Computed values

crystal; case; functional; remark; result
gaseous ReMe4; name: tetramethylrhenium; r²SCAN-D4//ωB97X-D3(BJ); -; vertical IP 5.98 eV
gaseous VF4; name: vanadium tetrafluoride; r²SCAN-D4//ωB97X-D3(BJ); "not checked against measurements; a structure keeps a stray imaginary mode"; "vertical IP 10.22 eV; ionization energy (adiabatic) 9.92 eV; VEA 1.66 eV; adiabatic electron affinity (EA_a) 2.52 eV"
gaseous TeCl(OEt); name: chloro(ethoxo)tellurium; PBE0-D3(BJ)//ωB97X-D3(BJ); not checked against measurements; "vertical IP 8.36 eV; ionization energy (adiabatic) 8.13 eV; VEA 0.50 eV; adiabatic electron affinity (EA_a) 1.98 eV; E(neutral) − E(anion) at the anion's equilibrium geometry 3.18 eV"
gaseous MgClBr; name: bromochloromagnesium; B2GP-PLYP-D3(BJ)//ωB97X-D3(BJ); -; vertical IP 10.92 eV
gaseous TiCl3; name: titanium trichloride; ωB97M-V//ωB97X-D3(BJ); -; vertical IP 9.45 eV
gaseous CH3CHFCH3; name: 2-fluoropropane; CCSD(T)//ωB97X-D3(BJ); -; "vertical IP 12.17 eV; ionization energy (adiabatic) 10.95 eV"
gaseous VMe4; name: tetramethylvanadium; B2GP-PLYP-D3(BJ)//ωB97X-D3(BJ); not checked against measurements; "vertical IP 7.00 eV; ionization energy (adiabatic) 6.83 eV; VEA 0.96 eV; adiabatic electron affinity (EA_a) 1.43 eV"
gaseous GeH2(SMe2); name: (dimethyl sulfide)dihydridogermanium; PBE0-D3(BJ)//ωB97X-D3(BJ); not checked against measurements; "vertical IP 7.78 eV; ionization energy (adiabatic) 7.13 eV; electron affinity (adiabatic, anion in loosely held pieces) 0.37 eV; vertical detachment energy of the anion (weakly bound fragments) 1.44 eV"
gaseous GeMe2Cl2; name: dichlorodimethylgermane; ωB97M-V//ωB97X-D3(BJ); not checked against measurements; "vertical IP 10.68 eV; ionization energy (adiabatic) 10.09 eV; adiabatic electron affinity (EA_a) 0.65 eV; E(neutral) − E(anion) at the anion's equilibrium geometry 2.69 eV"
gaseous RuO2(OH); name: hydroxodioxoruthenium; B2GP-PLYP-D3(BJ)//ωB97X-D3(BJ); "not checked against measurements; the double hybrid and the other functionals disagree; spin-contaminated"; vertical IP 11.50 eV
gaseous (CH2SiCl2)2; name: 1,1,3,3-tetrachloro-1,3-disilacyclobutane; ωB97M-V//ωB97X-D3(BJ); -; "vertical IP 10.34 eV; ionization energy (adiabatic) 9.73 eV; adiabatic electron affinity (EA_a) 0.56 eV"
gaseous FeCp; name: (cyclopentadienyl)iron; r²SCAN-D4//ωB97X-D3(BJ); a ground state's spin is unsure; "vertical IP 6.86 eV; ionization energy (adiabatic) 6.67 eV"